With HSE06 hybrid DFT, we obtain for a neutral Ti monovacancy (V_Ti) (11-fold site) in Ti5GeSi2 (space group Fmmm, orthorhombic) (32-atom host supercell) a mean density of states in a window of roughly ±0.4 eV centred on EF of 0.692 states/eV per atom. With HISS, we obtain for a Ta atom occupying a Ti lattice site (Ta_Ti) in titanium disilicide (space group P3_212, trigonal) (1 of 9 replaced) a mean density of states in a window of roughly ±0.4 eV centred on EF of 0.272 states/eV per atom. Experiment gives MnPt3 (Pm-3m) an ordered moment of 3.6 μB (Cu3Au type, for Mn, 77 K, neutron diffraction and magnetization). With r2SCAN meta-GGA, we obtain for L12 MnPt3 (space group Pm-3m) a mean density of states in a window of roughly ±0.4 eV centred on EF of 0.656 states/eV per atom, a spin polarization near the Fermi level of 19.15 % and a largest single-site spin moment (m_max) of 4.006 Bohr magnetons. With HSE06 hybrid DFT, we obtain for SrZn3Sb3 (space group R-3, rhombohedral) (remark: doubtful) a mean density of states in a window of roughly ±0.4 eV centred on EF of 0.329 states/eV per atom. Calculations on a Mn atom occupying a Ti lattice site (Mn_Ti) (next to 2 Ge, 2 Mo, 3 Si and 4 Ti) in Ti5Mo5Ge3Si3 (space group Cm, monoclinic) (1 of 10 replaced) with r2SCAN meta-GGA yield a mean density of states in a window of roughly ±0.4 eV centred on EF of 0.526 states/eV per atom, a spin polarization near the Fermi level of 4.00 %, a net μ_spin per cell of 3.602 Bohr magnetons and a largest single-site spin moment (m_max) of 3.555 Bohr magnetons. Calculations on a neutral Zr-on-Bi antisite in HfZrBi (space group I4mm) (27-atom cell) with OFR2 yield a mean density of states in a window of roughly ±0.4 eV centred on EF of 0.832 states/eV per atom. With r2SCAN meta-GGA, we obtain for a neutral Ir-on-Ga antisite (Ir_Ga) (12-fold site) in ZrIrGa5 (space group P4/mmm, tetragonal) (28-atom host supercell) a mean density of states in a window of roughly ±0.4 eV centred on EF of 0.275 states/eV per atom. Calculations on a neutral Mg monovacancy (V_Mg) (site 3 of 4) in Mg3Y2 (space group P4/mmm, tetragonal) (40-atom host supercell) with HISS yield a mean density of states in a window of roughly ±0.4 eV centred on EF of 0.651 states/eV per atom. With DFT (PBEsol), we obtain for Ti substituting for Ta in TaPd2 (space group Immm) (1 in 9) a mean density of states in a window of roughly ±0.4 eV centred on EF of 0.603 states/eV per atom. Calculations on ScGe2 (space group Fddd) with HSE06 hybrid DFT yield a mean density of states in a window of roughly ±0.4 eV centred on EF of 0.343 states/eV per atom. Calculations on Li substituting for Co in TiCoSi (space group P-62m) (1 in 9) with r2SCAN meta-GGA yield a mean density of states in a window of roughly ±0.4 eV centred on EF of 0.617 states/eV per atom. With r2SCAN meta-GGA, we obtain for TiPdCuIn (space group F-43m) a mean density of states in a window of roughly ±0.4 eV centred on EF of 0.494 states/eV per atom.